Computed values

According to HSE06 on r²SCAN geometries, InAs (F-43m) at 6.25% Ca occupancy of the In site (1.1×10²¹ Ca atoms per cm³) (neutral dopants in a periodic supercell, lattice constants fixed at the undoped r2SCAN+rVV10 values, without SOC) (remark: this method missed its lab check) has a rise of the absorption edge (undoped host with as many holes in rigid bands) of 0.592 eV, an optical effective mass (undoped host with as many holes in rigid bands) of 0.477 m_e and a unscreened plasma energy (undoped host with as many holes in rigid bands) of 1.79 eV.

According to HSE06 on r²SCAN geometries, the P6₃mc phase of InN with 2.78% of its indium atoms replaced by germanium (8.9×10²⁰ cm⁻³) (non-SOC calculation, ordered array of neutral impurities, host at its undoped r2SCAN lattice constants) (remark: this method missed its lab check) has a rise of the absorption edge (undoped host with as many electrons in rigid bands) of 1.732 eV, an optical effective mass (undoped host with as many electrons in rigid bands) of 0.383 m_e and a unscreened plasma energy (undoped host with as many electrons in rigid bands) of 1.79 eV.

At the LAK on r²SCAN geometries level, the P63mc phase of InN incorporating 2.0×10²¹ O atoms per cm³ in place of 6.25% of its N atoms (non-SOC calculation, ordered array of neutral impurities, host at its undoped r2SCAN lattice constants) (remark: the same calculation in HSE06 missed its lab check) shows a rise of the absorption edge (undoped host with as many electrons in rigid bands) of 2.276 eV, an optical effective mass (undoped host with as many electrons in rigid bands) of 0.556 m_e and a unscreened plasma energy (undoped host with as many electrons in rigid bands) of 2.23 eV.

According to DFT-r2SCAN, Ge-doped InSb (F-43m, 2.3×10²⁰ cm⁻³, 1.56% of Sb sites substituted) (neutral dopants in a periodic supercell, lattice constants fixed at the undoped r2SCAN+rVV10 values, without SOC) (remark: the same calculation in HSE06 missed its lab check) has a rise of the absorption edge (undoped host with as many holes in rigid bands) of 0.257 eV, an optical effective mass (undoped host with as many holes in rigid bands) of 0.364 m_e and a unscreened plasma energy (undoped host with as many holes in rigid bands) of 0.924 eV.

According to HSE06 on r²SCAN geometries, GaAs (F-43m) at 6.25% Ca occupancy of the Ga site (1.4×10²¹ Ca atoms per cm³) (non-SOC calculation, ordered array of neutral impurities, host at its undoped r2SCAN lattice constants) (remark: this method missed its lab check) has a rise of the absorption edge (undoped host with as many holes in rigid bands) of 0.652 eV, an optical effective mass (undoped host with as many holes in rigid bands) of 0.428 m_e and a unscreened plasma energy (undoped host with as many holes in rigid bands) of 2.10 eV.

At the LAK on r²SCAN geometries level, InGaZnO4 (R3m) with P on 11.1% of the Ga sites (1.4×10²¹ cm⁻³) (crystal with Ga and Zn in separate layers, periodic array of neutral dopants, at the undoped r2SCAN lattice, site symmetry m, no spin-orbit coupling) (remark: the same calculation in HSE06 missed its lab check; another form is close in energy, and other methods may prefer it) shows a rise of the absorption edge (undoped host with as many electrons in rigid bands) of 1.854 eV, an optical effective mass (undoped host with as many electrons in rigid bands) of 0.627 m_e and a unscreened plasma energy (undoped host with as many electrons in rigid bands) of 2.45 eV.

According to DFT-r2SCAN, In2O3 (Ia-3) with H on 1.04% of the O sites (4.8×10²⁰ cm⁻³) (periodic array of neutral dopants, at the undoped r2SCAN lattice, no spin-orbit coupling) (remark: the same calculation in HSE06 missed its lab check) has a rise of the absorption edge (undoped host with as many electrons in rigid bands) of 0.854 eV, an optical effective mass (undoped host with as many electrons in rigid bands) of 0.329 m_e and a unscreened plasma energy (undoped host with as many electrons in rigid bands) of 1.41 eV.

According to DFT-r2SCAN, Cd-doped GaSb (F-43m, 5.5×10²⁰ cm⁻³, 3.12% of Ga sites substituted) (neutral dopants in a periodic supercell, lattice constants fixed at the undoped r2SCAN+rVV10 values, without SOC) (remark: the same calculation in HSE06 missed its lab check) has a rise of the absorption edge of 0.452 eV, an optical effective mass of the holes of 0.324 m_e and a unscreened plasma energy of 1.53 eV.

At the TASK on r²SCAN geometries level, cubic In2O3 (space group Ia-3) in which Br replaces 2.08% of the O atoms (9.5×10²⁰ cm⁻³) (non-SOC calculation, ordered array of neutral impurities, host at its undoped r2SCAN lattice constants) (remark: the same calculation in HSE06 missed its lab check) shows a rise of the absorption edge (undoped host with as many electrons in rigid bands) of 1.128 eV, an optical effective mass (undoped host with as many electrons in rigid bands) of 0.397 m_e and a unscreened plasma energy (undoped host with as many electrons in rigid bands) of 1.82 eV.

According to TASK on r²SCAN geometries, ZnTe (F-43m) with P on 1.56% of the Te sites (2.8×10²⁰ cm⁻³) (periodic array of neutral dopants, at the undoped r2SCAN+rVV10 lattice, no spin-orbit coupling) (remark: the same calculation in HSE06 missed its lab check) has a rise of the absorption edge of 0.175 eV, an optical effective mass of the holes of 0.520 m_e and a unscreened plasma energy of 0.858 eV.

According to HSE06 on r²SCAN geometries, CdTe (F-43m) with P on 6.25% of the Te sites (9.0×10²⁰ cm⁻³) (periodic array of neutral dopants, at the undoped r2SCAN+rVV10 lattice, no spin-orbit coupling) (remark: this method missed its lab check) has a rise of the absorption edge (undoped host with as many holes in rigid bands) of 0.392 eV, an optical effective mass (undoped host with as many holes in rigid bands) of 0.616 m_e and a unscreened plasma energy (undoped host with as many holes in rigid bands) of 1.42 eV.

At the TASK on r²SCAN geometries level, Mo-doped MgZnO2 (Pmc2₁) with 3.12% of the Mg sites replaced by Mo (6.6×10²⁰ cm⁻³) (ordered alloy, periodic array of neutral dopants, at the undoped r2SCAN lattice, site symmetry 1, no spin-orbit coupling) (remark: the same calculation in HSE06 missed its lab check; another form is close in energy, and other methods may prefer it; dopant states pin the Fermi level, so the carrier count is an estimate) shows a rise of the absorption edge (undoped host with as many electrons in rigid bands) of 0.500 eV, an optical effective mass (undoped host with as many electrons in rigid bands) of 0.427 m_e and a unscreened plasma energy (undoped host with as many electrons in rigid bands) of 1.10 eV.

According to DFT-r2SCAN, InSb (F-43m) with Si on 1.56% of the Sb sites (2.3×10²⁰ cm⁻³) (periodic array of neutral dopants, at the undoped r2SCAN+rVV10 lattice, no spin-orbit coupling) (remark: the same calculation in HSE06 missed its lab check) has a rise of the absorption edge (undoped host with as many holes in rigid bands) of 0.257 eV, an optical effective mass (undoped host with as many holes in rigid bands) of 0.364 m_e and a unscreened plasma energy (undoped host with as many holes in rigid bands) of 0.924 eV.

According to DFT-r2SCAN, heavily doped Ge (Fd-3m) with Be substituting for 0.781% of the host atoms (3.4×10²⁰ cm⁻³) (non-SOC calculation, ordered array of neutral impurities, host at its undoped r2SCAN lattice constants, conduction band edge defined at L) (remark: the same calculation in HSE06 missed its lab check) has a rise of the absorption edge of 0.603 eV, an optical effective mass of the holes of 0.290 m_e and a unscreened plasma energy of 1.80 eV.

According to HSE06 on r²SCAN geometries, cubic In2O3 (space group Ia-3) in which I replaces 2.08% of the O atoms (9.5×10²⁰ cm⁻³) (non-SOC calculation, ordered array of neutral impurities, host at its undoped r2SCAN lattice constants) (remark: this method missed its lab check) has a rise of the absorption edge (undoped host with as many electrons in rigid bands) of 1.213 eV, an optical effective mass (undoped host with as many electrons in rigid bands) of 0.375 m_e and a unscreened plasma energy (undoped host with as many electrons in rigid bands) of 1.87 eV.

At the LAK on r²SCAN geometries level, substitutional Ge_(1−x)Be_x (Fd-3m, x = 3.12%, [Be] = 1.4×10²¹ cm⁻³) (non-SOC calculation, ordered array of neutral impurities, host at its undoped r2SCAN lattice constants, conduction band edge defined at L) (remark: the same calculation in HSE06 missed its lab check) shows a rise of the absorption edge (undoped host with as many holes in rigid bands) of 1.239 eV, an optical effective mass (undoped host with as many holes in rigid bands) of 0.372 m_e and a unscreened plasma energy (undoped host with as many holes in rigid bands) of 3.18 eV.

According to DFT-r2SCAN, GaAlAs2 (P-4m2) with S on 1.56% of the As sites (3.4×10²⁰ cm⁻³) (ordered alloy, periodic array of neutral dopants, at the undoped r2SCAN lattice, no spin-orbit coupling) (remark: the same calculation in HSE06 missed its lab check) has a rise of the absorption edge (undoped host with as many electrons in rigid bands) of 0.312 eV, an optical effective mass (undoped host with as many electrons in rigid bands) of 0.277 m_e and a unscreened plasma energy (undoped host with as many electrons in rigid bands) of 1.31 eV.

According to TASK on r²SCAN geometries, Zn2SnO4 (P4122) with Al on 3.12% of the Zn sites (7.7×10²⁰ cm⁻³) (periodic array of neutral dopants, site beside 6 O, at the undoped r2SCAN lattice, no spin-orbit coupling) (remark: the same calculation in HSE06 missed its lab check) has a rise of the absorption edge (undoped host with as many electrons in rigid bands) of 0.881 eV, an optical effective mass (undoped host with as many electrons in rigid bands) of 0.416 m_e and a unscreened plasma energy (undoped host with as many electrons in rigid bands) of 1.60 eV.

According to DFT-r2SCAN, Cl-substituted rutile GeO2 (P42/mnm) ([Cl] = 1.5×10²¹ cm⁻³, 2.08% of O sites) (non-SOC calculation, ordered array of neutral impurities, host at its undoped r2SCAN lattice constants) (remark: the same calculation in HSE06 missed its lab check) has a rise of the absorption edge (undoped host with as many electrons in rigid bands) of 1.523 eV, an optical effective mass (undoped host with as many electrons in rigid bands) of 0.492 m_e and a unscreened plasma energy (undoped host with as many electrons in rigid bands) of 2.05 eV.

According to LAK on r²SCAN geometries, I-doped CdTe (F-43m, 9.0×10²⁰ cm⁻³, 6.25% of Te sites substituted) (neutral dopants in a periodic supercell, lattice constants fixed at the undoped r2SCAN+rVV10 values, without SOC) (remark: the same calculation in HSE06 missed its lab check; the sampled k-points may miss some valleys) has a rise of the absorption edge (undoped host with as many electrons in jellium) of 1.199 eV, an optical effective mass (undoped host with as many electrons in jellium) of 0.363 m_e and a unscreened plasma energy (undoped host with as many electrons in jellium) of 1.85 eV.

At the HSE06 on r²SCAN geometries level, Zn2SnO4 (P4122), with 6.25% of O replaced by Cl (3.1 × 10^21 cm^-3) (periodic array of neutral dopants, site beside 3 Zn and 1 Sn, at the undoped r2SCAN lattice, no spin-orbit coupling) (remark: this method missed its lab check) shows a rise of the absorption edge (undoped host with as many electrons in rigid bands) of 1.940 eV, an optical effective mass (undoped host with as many electrons in rigid bands) of 0.567 m_e and a unscreened plasma energy (undoped host with as many electrons in rigid bands) of 2.74 eV.

At the TASK on r²SCAN geometries level, Zn-doped GaSb (F-43m, 5.5×10²⁰ cm⁻³, 3.12% of Ga sites substituted) (neutral dopants in a periodic supercell, lattice constants fixed at the undoped r2SCAN+rVV10 values, without SOC) (remark: the same calculation in HSE06 missed its lab check) shows a rise of the absorption edge of 0.502 eV, an optical effective mass of the holes of 0.308 m_e and a unscreened plasma energy of 1.57 eV.

At the TASK on r²SCAN geometries level, the P63mc phase of AlN incorporating 1.3×10²¹ O atoms per cm³ in place of 2.78% of its N atoms (non-SOC calculation, ordered array of neutral impurities, host at its undoped r2SCAN lattice constants) (remark: the same calculation in HSE06 missed its lab check) shows a rise of the absorption edge (undoped host with as many electrons in rigid bands) of 0.928 eV, an optical effective mass (undoped host with as many electrons in rigid bands) of 0.495 m_e and a unscreened plasma energy (undoped host with as many electrons in rigid bands) of 1.93 eV.

At the LAK on r²SCAN geometries level, As-doped CdTe (F-43m, 2.3×10²⁰ cm⁻³, 1.56% of Te sites substituted) (neutral dopants in a periodic supercell, lattice constants fixed at the undoped r2SCAN+rVV10 values, without SOC) (remark: the same calculation in HSE06 missed its lab check) shows a rise of the absorption edge of 0.113 eV, an optical effective mass of the holes of 0.650 m_e and a unscreened plasma energy of 0.692 eV.